| compound | symmetry | case | functional | remark | result |
|---|---|---|---|---|---|
| orthorhombic TiSi (titanium monosilicide) | Pnma | Ti excess of 0.2 at.% | PBEsol + dilute-defect thermodynamics | the same calculation in r2SCAN missed its lab check on diffusion in compounds; a lower path may exist | Q$_{eff}$ ∥ b (300 °C, Si antisite-vacancy pair, formation + migration) 12.91 eV |
| LuSi | Cmcm | 0.2 at.% excess Si | PBEsol + dilute-defect thermodynamics | the same calculation in r2SCAN missed its lab check on diffusion in compounds; a lower path may exist | Q$_{eff}$ ∥ c (300 °C, Si antisite-vacancy pair, formation + migration) 2.46 eV |
| Zr2Si | I4/mcm | 0.2 at.% excess Zr | r2SCAN + dilute-defect thermodynamics | this method missed its lab check on diffusion in compounds; a lower path may exist | Q$_{eff}$ ∥ c (300 °C, Si antisite-vacancy pair, formation + migration) 11.64 eV |